Crystal & System & Functional & Remark & Result \\
\hline
clean Ru(0001) surface & band of the up-and-down vibration of H bonded to three Ru (one mode per cell) at the reacting site after the step Pt(MeCp)Me3 → C9H15Pt* + H* (Pt(MeCp)Me3 dissociates at a C-H bond of the ring's methyl), cell area 1.0 nm² & r2SCAN+rVV10 & not checked against measurements; the product may have lower forms & per-cell infrared absorption intensity for light polarized normal to the surface 0.2 km/mol \\
β-Si3N4(0001) with 6.0 NH2 and 6.0 NH per nm² & band of the scissor of NH2 bonded to Si (the higher in wavenumber of 2 such; one mode per cell) at the reacting site before the step N-HfCl(NH2)2* + NH3 → N-Hf(NH2)3* + HCl (earlier: HfCl4 binds at N-H and loses Cl as HCl, then NH3 replaces the grafted group's Cl with NH2, releasing HCl (twice)), 1.5 nm² cell & DFT (PBEsol) & not checked against measurements & per-cell infrared absorption intensity for light polarized normal to the surface 19 km/mol \\
bare AlN(10$\bar{1}$0) surface with no adsorbates & band of the antisymmetric N-C stretch of CH3 bonded to N (one mode per cell) at the reacting site after the step SiMe3(NMe2) → SiMe3* + NMe2*, cell area 0.9 nm² & r2SCAN+rVV10 & not checked against measurements; the product may have lower forms & per-cell infrared absorption intensity for light polarized normal to the surface 0.3 km/mol \\
α-cristobalite SiO2(101) with 4.9 single silanols per nm² & band of the antisymmetric In-C stretch of CH3 bonded to In (mixed with the bend of OH bonded to In and Si; one mode per cell) at the reacting site after the step O-SiMe3* + InMe3 → O-InMe2* + SiMe4 (earlier: SiMe3(NMe2) binds at O-H and loses NMe2 as HNMe2), 1.6 nm² cell & r2SCAN+rVV10 & not checked against measurements; the product may have lower forms; less sure, as it couples to atoms that were held & per-cell infrared absorption intensity for light polarized normal to the surface 2.1 km/mol \\
hydroxylated monoclinic HfO2(-111), with 2.3 terminal OH and 2.3 bridging OH per nm² & band of the bend of OH bonded to two Hf (the highest in wavenumber of 3 such; 2 modes per cell) at the reacting site before the step O-H* + HfCp2Cl2 → O-Hf(C5H5)2Cl* + HCl, 1.3 nm² cell & DFT (PBEsol) & not checked against measurements; other bonds also changed, which the equation doesn't show & per-cell infrared absorption intensity for light polarized normal to the surface 8.1 km/mol \\
NH$_2$/H-terminated Si(100)-(2×1) (one of each per dimer, all NH$_2$ on the same side of the dimer row) & band of the wag of NH2 bonded to Si (2 modes per cell) at the reacting site before the step N-H* + Hf(NEtMe)4 → N-Hf(NEtMe)3* + HNEtMe, cell area 1.2 nm² & DFT (PBEsol) & not checked against measurements & per-cell infrared absorption intensity for light polarized normal to the surface 98 km/mol \\
amorphous InGaZnO$_4$ with a surface OH density of 6.9 nm⁻² & band of the Ga-O stretch of O bonded to Ga and Si (one mode per cell) at the reacting site before the step O-SiH2(NEt2)* + H2O → O-SiH2(OH)* + HNEt2 (earlier: SiH2(NEt2)2 binds at O-H and loses NEt2 as HNEt2), cell area 1.2 nm² & DFT (PBEsol) & not checked against measurements; one small patch, and a learned potential made the glass & per-cell infrared absorption intensity for light polarized normal to the surface 11 km/mol \\
bare GaAs(110) surface with no adsorbates & band of the symmetric N-C stretch of CH3 bonded to N (one mode per cell) at the reacting site after the step SiMe3(NMe2) → SiMe3* + NMe2*, cell area 1.4 nm² & DFT (PBEsol) & not checked against measurements; the product may have lower forms; rough, from few k-points & infrared intensity per cell, sum of the two in-plane polarizations 87 km/mol \\
adsorbate-free Si$_{0.5}$Ge$_{0.5}$(001)-2×1 & band of the Si-H stretch of SiH bonded to two Ge and Si (one mode per cell) at the reacting site after the step BH3(g) → BH2* + H* (at the two atoms of one dimer (bare Si and bare Si)), cell area 2.5 nm² & rev-vdW-DF2 & not checked against measurements; the product may have lower forms & per-cell infrared absorption intensity for light polarized normal to the surface 7.0 km/mol \\
clean α-Al$_2$O$_3$(0001) surface & band of the torsion of CH3 bonded to Si (the lower in wavenumber of 2 such; one mode per cell) at the reacting site after the step SiMe3Cl → SiMe3* + Cl*, cell area 1.4 nm² & r2SCAN+rVV10 & not checked against measurements; other bonds also changed, which the equation doesn't show; the product may have lower forms & per-cell infrared absorption intensity for light polarized normal to the surface 0.5 km/mol \\
clean Ir(111) surface & band of the antisymmetric Si-C stretch of CH3 bonded to Si (mixed with the rock of CH3 bonded to Si; one mode per cell) at the reacting site after the step SiMe3* → SiMe2* + Me* (earlier: SiMe3(NMe2) dissociates at its bond to NMe2), cell area 1.0 nm² & DFT (PBEsol) & not checked against measurements; the product may have lower forms & per-cell infrared absorption intensity for light polarized normal to the surface 0.0 km/mol \\